Calculated properties

With r2SCAN, we obtain for the (110) facet of BeCN₂ [Cmc2₁] a γ_surf of 0.36 J/m2.
Calculations on the (112) surface of Rh2FeSb [I4/mmm] with r2SCAN yield a γ_surf of 1.10 J/m2.